Simulation summary

Co3Rh4Ge in I4/mmm / DFT-r2SCAN / formation energy: -0.1 eV per atom
Y3Hf4N8 in R-3m / DFT-r2SCAN / formation energy: -1.9 eV per atom
LaCrSi2 (150) in Cmcm / DFT-r2SCAN / work function: 3.7 eV
RbNa2Th6Mg8P8N6H in I4/mmm / DFT-HSE06 / computed least direct gap: 1.91 eV
CuBSeS in Pna2_1 / DFT-r2SCAN / volume: 15 Å³ per atom
Nb2O5 in I4mm / DFT-r2SCAN / bulk modulus: 168 GPa
Lu5MgAl5SiO18 in P-1 / DFT-HSE06 / computed band gap: 7.3 eV
Eu3GaO (100) in I4/mcm / RPBE / adsorption energy of H by RPBE: -0.23 eV / adsorption energy of NH2 by RPBE: -0.92 eV / adsorption energy of H less that of NH2 by RPBE: 0.69 eV
Lu15ScTi7GeO40 in P1 / r2SCANh / formation energy: -3.6 eV per atom
KTi4Mo2N7 in P-3m1 / DFT-r2SCAN / density: 5.96 g/cm³ / cohesive energy: 5.91 eV/atom / states at Fermi level: 0.282 per eV per atom
AgInZrF8 in Cc / DFT-r2SCAN / formation energy: -3.1 eV per atom
Tl2Ba3F12 in R-3m / a learned potential, on a structure that the potential relaxed and DFT didn't / volume by a learned potential, on a structure that it relaxed and DFT didn't: 16.07 Å³ per atom / formation energy by a learned potential, on a structure that it relaxed and DFT didn't: -3.104 eV per atom / energy above rivals by a learned potential, on a structure that it relaxed and DFT didn't: 63 meV per atom